DFT results

formula & space group & case & theory & remark & calculated E$_{gap}$ [eV] & lab value \\
\hline
Ti$_2$Mn$_2$NiRuAl$_2$ & P-4m2, No. 115 & - & BEEF-vdW & - & 0.00 & - \\
Ba3LaO4 & I4/mmm & - & r2SCAN+D4 & - & 0.00 & - \\
Ti2TaNbC4 & P4mm & (110) surface, 11.0 Å film & r²SCAN & - & 0.00 & - \\
AuZn2Ga & - & (110) film, about 7 Å thick, with Ni for the outermost Au & PBEsol & - & 0.00 & - \\
TiNb$_5$Co$_8$Ag$_2$ & P2/m, No. 10 & - & PBEsol & - & 0.00 & - \\
AlIn$_3$PAsSb$_2$ & Amm2, No. 38 & - & r2SCAN+rVV10 & - & 0.18 & - \\
Ba$_3$SrCd$_4$Sb$_4$Br$_4$ & Pm, No. 6 & - & PBEsol & doubtful: the gap is so narrow that the bands may be crossed or inverted & 0.11 & - \\
MnFe2Pt8 & C2/m & (100) surface, 13.3 Å film & HSE06 & - & 0.00 & - \\
RuBiSb & P21/c & (010) surface, 13.6 Å film & r²SCAN & doubtful: the gap is so narrow that the bands may be crossed or inverted & 0.07 & - \\
K$_4$BiSb$_3$S$_4$Se$_4$ & Cm, No. 8 & - & r2SCAN0 & - & 2.22 & - \\
Zn$_2$ZrGe$_2$ & Cmcm, No. 63 & (0 0 1)-oriented surface, 9.5 Å film & HSE06 & - & 0.00 & - \\
ZrTiO4 & - & (110) film, about 7 Å thick ({100} on the underlying tetragonal axes) & HSE06 & - & 4.27 & - \\
Sc$_3$Cu$_3$SiGe$_2$ & P-62m, No. 189 & (10-10)-oriented surface, 22.2 Å film & HSE06 & - & 0.00 & - \\
RhAsS & P2$_1$3, No. 198 & (1 1 0)-oriented surface, 8.1 Å film & HSE06 & - & 0.42 & bulk RhAsS (phase not stated): band gap = 1.2 eV \\
Zn$_3$Al$_4$Ga & R-3m, No. 166 & - & HSE06 & - & 0.00 & - \\
Sn$_{11}$Si & C2, No. 5 & - & SCAN0 & - & 1.02 & - \\